DFT results

TASK on r²SCAN geometries run on Ti-doped 3C-SiC (F-43m) with 6.25% of the Si sites substituted (3.0×10²¹ cm⁻³), non-SOC calculation, ordered array of neutral impurities, host at its undoped r2SCAN lattice constants (remark: not checked against measurements) finished: average energy of the second-lowest Ti d state in the conduction band above the valence-band edge = 4.80 eV, bottom of the second-lowest Ti d level in the conduction band above the valence band edge = 4.52 eV, top of the second-lowest Ti d-derived conduction-band level, measured from the valence band maximum = 5.10 eV, filling fraction of the second-lowest-lying Ti d state in the conduction band = 0.0 %, share on Ti of the second-lowest Ti d level in the conduction band = 48 %
r²SCAN run on wurtzite AlN [P63mc], interstitial N next to interstitial N, charge -1, C1 symmetry (remark: the defect has a further local mode, which wasn't calculated) finished: smallest bond length r(N–N) in the defect center = 1.336 angstrom, net μ_spin = 1 μ_B
optB86b-vdW on r²SCAN geometries run on RhAl intermetallic [Pm-3m], gold diffusion via vacancies, on the Rh sublattice, in a pair with one Rh vacancy (remark: not checked against measurements) finished: vacancy–solute binding energy, positive for attraction = 0.37 eV
r²SCAN+rVV10 run on (101) surface of α-cristobalite SiO2 with 4.9 Q³ silanols per nm², reaction O-H* + SnMe4 → O-SnMe3* + CH4 (first ligand exchange), computational cell spanning 1.63 nm^2 (remark: this method missed its lab check on barriers) finished: Ea (from the adsorbed state) = 1.12 eV, TS energy relative to isolated reactants = 0.61 eV, ΔE‡_rev (adsorbed products → TS) = 2.08 eV, overall kinetic barrier (largest E_later − E_earlier over all pairs of states, counting desorption) = 1.12 eV
LAK on r²SCAN geometries run on amorphous In-Ga-Zn oxide (In:Ga:Zn = 1:2:1), Zn atom (bonded to 5 O; to 4 O without the defect; 3.70 Å from the defect) at an O vacancy with one H 3.9 Å away (charge -1; as H on metal; the missing O was bonded to 1 In and 2 Ga; the metals nearest to the vacant site are In at 1.4 Å, Ga at 1.7 Å, Zn at 2.2 Å, Ga at 2.8 Å and Zn at 3.6 Å) (remark: such values missed their lab check; a learned potential made the glass; metals trap two of the electrons, and in HSE06 such forms are almost never as stable as charge +1) finished: zinc-67 quadrupolar coupling C_Q = -24.4 MHz
HSE06 run on magnesium oxide (MgO) [Fm-3m], titanium-for-magnesium substitution next to an oxygen monovacancy (Ti_Mg–V_O), charge 0, spin 1, about C4v symmetry, nucleus: O with 6 Mg at 2.09 to 2.12 Å, 3.59 Å from the atom with the most spin, mean of 4 alike finished: isotropic ¹⁷O HFCC = -2.49 MHz, electron–nuclear dipolar coupling constant T for ¹⁷O (A∥ = A_iso + 2T) = -0.72 MHz, oxygen-17 quadrupole coupling constant (QCC) = -0.03 MHz, integrated spin magnetization in the atom's Voronoi volume = 0.007 electrons, site-projected net spin of s character (PAW sphere) = 0.001 electrons, local p-channel spin population (PAW-sphere projection) = 0.005 electrons
r²SCAN run on non-crystalline In-Zn oxide of metal composition In:Zn = 1:5, Zn atom (bonded to 4 O at 1.91 to 2.10 Å), undefected host, quenched structure no. 6 (remark: such values missed their lab check; a learned potential made the glass) finished: zinc-67 quadrupolar coupling C_Q = 23.9 MHz, ηQ = 0.21
HSE06 ΔSCF on r²SCAN geometries run on amorphous In-Zn oxide (In:Zn = 1:1), In atom (neighbours O at 2.12, 2.15, 2.15, 2.17 and 2.19 Å; nearest metal Zn at 3.26 Å), defect-free, quenched sample 7 (remark: not checked against measurements; a learned potential made the glass) finished: In 3d BE shift vs. mean In BE of the defect-free film = -0.15 eV
HSE06 run on hexagonal GaN, manganese-for-gallium substitution next to a tin-for-gallium substitution (Mn_Ga–Sn_Ga), M_tot = 3 μ_B at q = +2, M_tot = 4 μ_B at q = +1 (remark: the pair isn't bound at some charges; such barriers missed their lab check, and real ones can be far lower) finished: Marcus barrier height for electron trapping at the defect with charge +2 = 1.72 eV, classical hole trapping barrier from configuration-coordinate potential energy curves, defect charge +1 before capture = 0.01 eV, Marcus-theory energy barrier to hole capture, initial charge +1 = 0.02 eV
HISS run on C dangling bond with three Si neighbors and an added O atom near the polar 4H-SiC/SiO2 interface, depth 0.9 Å in the 4H-SiC, SiO2 on C-face (000-1), interface 2 (remark: one site in one model; shallow levels aren't counted; a lower structure may be missing; the passivant also bonds to other atoms) finished: equilibrium charge state for EF = E_VBM of 4H-SiC = 1 e, lowest-formation-energy charge state at the 4H-SiC conduction band minimum = -1 e
r²SCAN on r²SCAN+rVV10 geometries run on unsupported 6-cation-layer ZrO2 (-111) slab cleaved from the monoclinic P21/c phase, with 2 H2O taken up on each face, doped with 2 N for O and 1 O vacancy per 44 Å² cell, dopants in the middle layers (remark: not checked against measurements) finished: energy of solution of nitrogen from NH3, releasing H2O = 3.177 eV per N
PBEsol on HSE06 geometries run on cubic GaP, copper-for-gallium substitution (Cu_Ga), charge 0, spin 1, about C3v symmetry, nucleus: P with 4 Ga at 2.36 to 2.37 Å, 5.98 Å from the atom with the most spin, mean of 3 alike (remark: sensitive to the k-mesh) finished: integrated spin magnetization in the atom's Voronoi volume = 0.021 electrons